First-principles data

Crystal	Symmetry	Theory	Result
Zn5Ga2Al2	Imma	DFT-r2SCAN	Zn–Ga nearest-neighbor distance 2.56 Å; closest Zn–Zn contact distance 2.60 Å; Zn–Al nearest-neighbor distance 2.64 Å
La3Pd12Ga	P4/mmm	DFT-r2SCAN	Pd–Ga nearest-neighbor distance 2.70 Å; closest Pd–Pd contact distance 2.70 Å; La–Pd nearest-neighbor distance 2.96 Å
MgTiWP<sub>3</sub>O<sub>12</sub>	Cc	r2SCAN+U	P–O nearest-neighbor distance 1.50 Å; Ti–O nearest-neighbor distance 1.96 Å; W–O nearest-neighbor distance 1.96 Å; Mg–O nearest-neighbor distance 2.12 Å
tin	I4/m	DFT-r2SCAN	closest Sn–Sn contact distance 3.02 Å
FrTi2Br7	P21/m	r2SCAN+U+rVV10	Ti–Br nearest-neighbor distance 2.43 Å; Fr–Br nearest-neighbor distance 3.77 Å
Au<sub>4</sub>Pd<sub>5</sub>Ni	P4/mmm	DFT-r2SCAN	Ni–Pd nearest-neighbor distance 2.56 Å; Pd–Au nearest-neighbor distance 2.83 Å
BCAO	R-3	r2SCAN+U	As–O nearest-neighbor distance 1.66 Å; Co–O nearest-neighbor distance 2.08 Å; Ba–O nearest-neighbor distance 2.94 Å
Sn<sub>2</sub>Pt	P2<sub>1</sub>/c	DFT-r2SCAN	Pt–Sn nearest-neighbor distance 2.67 Å
CrCe<sub>2</sub>K<sub>2</sub>Se<sub>6</sub>	C2/m	r2SCAN+rVV10	Cr–Se nearest-neighbor distance 2.61 Å; Ce–Se nearest-neighbor distance 2.89 Å; K–Se nearest-neighbor distance 3.26 Å
Ta6Ru5Rh	C2/m	DFT-r2SCAN	Ta–Ru nearest-neighbor distance 2.63 Å; Ta–Rh nearest-neighbor distance 2.66 Å
Pd<sub>2</sub>NiRb<sub>2</sub>S<sub>4</sub>	Fmmm	DFT-r2SCAN	Ni–S nearest-neighbor distance 2.21 Å; Pd–S nearest-neighbor distance 2.36 Å; Rb–S nearest-neighbor distance 3.54 Å
La3Pd3Bi4	I-43d	r2SCAN+rVV10	Pd–Bi nearest-neighbor distance 2.84 Å; La–Pd nearest-neighbor distance 3.11 Å
NpBa<sub>3</sub>Li<sub>2</sub>O<sub>6</sub>	C2/m	DFT-r2SCAN	Li–O nearest-neighbor distance 1.87 Å; Np–O nearest-neighbor distance 2.14 Å; Ba–O nearest-neighbor distance 2.70 Å
VIn<sub>2</sub>NaF<sub>6</sub>	R-3m	r2SCAN+U	V–F nearest-neighbor distance 1.95 Å; Na–F nearest-neighbor distance 2.28 Å; In–F nearest-neighbor distance 2.87 Å
UInK<sub>2</sub>Br<sub>6</sub>	C2/m	r2SCAN+U	U–Br nearest-neighbor distance 2.92 Å; In–Br nearest-neighbor distance 3.22 Å; K–Br nearest-neighbor distance 3.30 Å
Ni<sub>3</sub>OF<sub>5</sub>	P1	r2SCAN+U	Ni–O nearest-neighbor distance 1.90 Å; Ni–F nearest-neighbor distance 1.97 Å